DFT results

Zn3PdY3Si2 (P31m, #157), v_Si⁰, 27-atom supercell
functional: LDA
mean density of states in a window of roughly ±0.4 eV centred on EF: 0.492 states/eV per atom

Al2Ga6N7P (P3m1, #156), v_N⁰ (site 4 of 7), 48-atom supercell
functional: GGA-PBEsol
mean density of states in a window of roughly ±0.4 eV centred on EF: 0.107 states/eV per atom

Ta2Nb2Ir (Fmmm)
functional: HSEsol+SOC
mean density of states in a window of roughly ±0.4 eV centred on EF: 0.536 states/eV per atom

La2AuAl7 (P4mm), Si substituting for Al (site 2 of 5), 1 in 28
functional: r²SCAN
mean density of states in a window of roughly ±0.4 eV centred on EF: 0.386 states/eV per atom

Rh3W (P6_3/mmc, #194), Ca_Rh, site fraction 1/18
functional: r²SCAN
mean density of states in a window of roughly ±0.4 eV centred on EF: 0.685 states/eV per atom

Zn3Ni2Ca (P6/mmm, #191), Sn_Zn (site 1 of 2), Sn doping level: 11.1%
functional: HSE12s
mean density of states in a window of roughly ±0.4 eV centred on EF: 0.406 states/eV per atom

AlFe8 (I4/mmm, #139), Al_Fe⁰ (next to 2 Al and 12 Fe), 27-atom supercell
functional: r²SCAN
mean density of states in a window of roughly ±0.4 eV centred on EF: 0.631 states/eV per atom
spin polarization P close to the Fermi level: -42.94 %
max. atomic spin moment ms: 2.790 Bohr magnetons

Y2Ni2Cu3 (C2/m), neutral Cu vacancy (6-fold site), 28-atom cell
functional: HSE06
mean density of states in a window of roughly ±0.4 eV centred on EF: 0.425 states/eV per atom

Ni3PdSe6 (R3, #146), Pd_Ni⁰ (site 3 of 3), 30-atom supercell
functional: HSE06
mean density of states in a window of roughly ±0.4 eV centred on EF: 0.419 states/eV per atom

AlCuTi (Amm2, #38), v_Ti⁰ (next to 5 Al, 7 Cu and 4 Ti), 36-atom supercell
functional: HSE06
mean density of states in a window of roughly ±0.4 eV centred on EF: 0.385 states/eV per atom
spin polarization P close to the Fermi level: -1.85 %
net spin magnetization integrated over the cell: 15.1 Bohr magnetons
max. atomic spin moment ms: 1.294 Bohr magnetons

PrAuAl (Pnma)
functional: HSE06
mean density of states in a window of roughly ±0.4 eV centred on EF: 0.511 states/eV per atom
spin polarization P close to the Fermi level: -8.59 %
max. atomic spin moment ms: 2.070 Bohr magnetons

Ti3MoAl2 (P-3m1), neutral Al vacancy, 54-atom cell
functional: GGA-PBEsol
mean density of states in a window of roughly ±0.4 eV centred on EF: 0.648 states/eV per atom